Calculated properties

crystal  symmetry  theory  compression modulus [GPa]
ScRbO2  P63/mmc, No. 194  r²SCAN  106
Pt3CdO7  R-3, No. 148  r²SCAN  86